compound & case & functional & remark & result \\
\hline
wurtzite AlN alloyed with La at 8.33% of the cation sites & (0001) film, -1% biaxial strain, Al44La4N48 SQS cell, homogeneous polarization switching via the h-BN-like structure & DFT (PBEsol) & not checked against measurements & polarisation switching barrier 473.0 meV per formula unit; total energy change on polarization reversal with the dopant configuration frozen 0.8 meV per formula unit; c-axis spontaneous polarization, half the polarization change on switching 131.1 μC/cm² \\
Y,Ta-codoped polar orthorhombic Hf0.5Zr0.5O2 (Pca2₁) with 6.25% Y and 6.25% Ta on the cation sites & stress-free, single Hf14Zr14Y2Ta2O64 special quasirandom structure, lowest-barrier path found without constraints for polarization reversal in 32 formula units & DFT (PBEsol) & not checked against measurements & polarisation switching barrier 45.2 meV per formula unit \\
defective WZ Zn0.67Mg0.33O with an uncompensated vacancy fraction of 6.25% on the O sublattice & stress-free, single Zn32Mg16O45 special quasirandom structure, lowest-barrier path found without constraints for polarization reversal in 48 formula units & r²SCAN+rVV10 & not checked against measurements & polarisation switching barrier 58.3 meV per formula unit \\
wurtzite Ga0.75Sc0.25N alloyed with Lu at 12.5% of the cation sites & stress-free, single Ga30Sc12Lu6N48 special quasirandom structure, lowest-barrier path found without constraints for polarization reversal in 48 formula units & r²SCAN+rVV10 & not checked against measurements & polarisation switching barrier 72.8 meV per formula unit \\